DFT results

With WC, we obtain for B1 AlN (-3% uniaxial deformation along [110], cell otherwise fixed) an electron band mass of 0.37 m₀.
Calculations on Sc5Ag4Sn (space group P4/mmm) (on the lattice of Sc5Ag4Al) with DFT-HSE06 yield a computed band-gap energy of 0.0 eV.
Calculations on HfSnSe₂Te₂ (space group P3m1) with DFT (LDA) yield a density of states N(E) averaged over approximately EF ± 0.4 eV of 0.291 states/eV per atom.
With DFT-r2SCAN, we obtain for Na₂Al₂As₃ (space group P2₁/c) (-2.4% (010) biaxial strain) a computed band-gap energy of 1.5 eV.
Calculations on ZnLuAlSe₄ (space group I4̄) with DFT-HSE06 yield a computed band-gap energy of 3.4 eV.
Calculations on CoNi2Cu2Al5 (space group P4mm) with DFT-PBEsol yield a density of states N(E) averaged over approximately EF ± 0.2 eV of 0.340 states/eV per atom, a spin polarization near the Fermi level of 3.65 % and a largest local spin magnetic moment μ_spin of 0.455 μ_B.
With DFT-r2SCAN, we obtain for ScInSi₂O₇ (space group Imma) (-1% (001) biaxial strain) an electron band mass of 0.52 m₀.
With rVV10, we obtain for C6I6 (space group P21/c) (-0.75% biaxial strain in the (001) plane) a directionally averaged hole effective mass (harmonic mean) of 1.205 m₀, a ΔE vs. the undeformed cell of 0.329 meV atom⁻¹ and an average in-plane stress (σxx + σyy)/2 (tensile > 0) of -0.286 GPa.
Calculations on Li2NbO3 (space group Immm) with DFT-r2SCAN yield a density ρ of 4.695 g cm⁻³, a nearest-neighbor distance averaged over all atoms of 2.017 Å, a lattice constant a of 2.886 Å, a b-axis length of 4.009 Å, a c lattice constant of 9.463 Å and a ⟨d⟩ from the Nb site to its 6 NNs of 2.065 Å.
Calculations on Cu₂GaAlSe₄ (space group Aem2) (+1.2% (001) biaxial strain) with PET-OMat-S (machine-learned potential) yield a ΔE vs. the undeformed cell of 1.264 meV atom⁻¹ and an average in-plane stress (σxx + σyy)/2 (tensile > 0) of 0.761 GPa.
Calculations on Sc2Ni2Zn (space group Immm) (-2.25% biaxial strain in the (010) plane) with DFT-r2SCAN yield a density of states N(E) averaged over approximately EF ± 0.2 eV of 0.615 states/eV per atom, a ΔE vs. the undeformed cell of 10.53 meV atom⁻¹ and an average in-plane stress (σxx + σyy)/2 (tensile > 0) of -4.611 GPa.
With DFT-r2SCAN, we obtain for NbSn (space group I4/mmm) (-0.8% axial strain in the [001] direction) a computed band-gap energy of 0.0 eV.
With Stillinger-Weber (force field), we obtain for Cd₃Hg₂ZnTe₆ (space group Cm) a modulus of rigidity (Hill average) of 18.11 GPa, a modulus of elasticity (Hill average) of 47.82 GPa, a Hill-averaged Poisson ratio of 0.320, a polycrystalline longitudinal elastic wave velocity vl of 3.218 km s⁻¹, a transverse sound velocity vt of the polycrystalline aggregate of 1.656 km s⁻¹ and a Debye temperature from elastic wave velocities of 172.3 K.
Calculations on BeHg4Se5 (space group I-4) (+0.8% biaxial strain in the (100) plane) with B1WC (remark: doubtful: the gap is so narrow that the bands may be crossed or inverted) yield a computed band-gap energy of 0.1 eV.
With GW (G0W0 from r2SCAN), we obtain for Sc3InO6 (space group R3) (on the lattice of Sc3VO6) an energy at which optical absorption first reaches 10 per micrometre of 6.579 eV, a reflectance at 589 nm of 10.97 %, a 589 nm refractive index of 1.991, an optical extinction coefficient at a wavelength of 589 nm of 0.000, a 193 nm refractive index of 2.705 and an optical extinction coefficient at a wavelength of 193 nm of 0.073.
Calculations on B₃N₂P (space group Fmm2) (under an applied pressure of 3 GPa) with PET-OMat-S+D3(BJ) (machine-learned potential) yield an atomic volume of 10 A^3/atom.